Computed values

Calculations on the band of the Si-Cl stretch of Cl bonded to Si (mixed with the skeletal bend at Si bonded to three Cl and two O; one mode per cell) at the reacting site after the step O-H* + SiCl4 → O-SiCl3* + HCl on hydroxylated m-HfO2(-111) with 2.3 terminal and 2.3 bridging OH groups per nm² (1.3 nm² cell) with r2SCAN+rVV10 (remark: not checked against measurements; the product may have lower forms) yield an infrared intensity per cell for polarization perpendicular to the surface of 22 km/mol.
With rev-vdW-DF2 on r2SCAN+rVV10 geometries, we obtain for one Ne atom on free-standing monovacancy (V_C) graphene (in its physisorption well) a total spin moment Ms of 1.87 μ_B.
Calculations on a C atom (bonded to H, O and 2 C; C-O 1.42 Å, C-C 1.52 Å) of intact adsorbed Hf(OiPr)4 on clean Ru(0001) (coverage 0.63 per nm²) with PBEsol ΔSCF on r2SCAN+rVV10 geometries (remark: not checked against measurements; a charge-transfer final state, so the main line may lie higher) yield a core-level C 1s binding-energy shift (relative to C bonded to H, O and 2 C in gaseous Hf(OiPr)4, after adding the adsorbate-free surface's work function) of -0.31 eV.
With r2SCAN meta-GGA, we obtain for a Ge_C-C_i pair in cubic diamond (carbon) (in its lowest form at each charge) (remark: the spin is unsure) a (-1/0) thermodynamic transition level above the valence band edge of 2.58 eV, a pressure coefficient of the energy separation from the VBM up to the (0/-1) level of 0 meV/GPa and a pressure dependence of the (0/-1) level depth below EC, d(EC − ET)/dP of 5 meV/GPa.